We ran DFT (PBEsol) on Na2YSbTe4 (P2/m, #10) (remark: doubtful) and found that its mean clamped-ion dielectric constant is 11.01 and its mean long-wavelength refractive index is 3.318.
When Ba2BeN2 (I4/mmm) is calculated with r2SCAN+D4 (remark: doubtful), the mean clamped-ion dielectric constant is 5.769 and the mean long-wavelength refractive index is 2.402.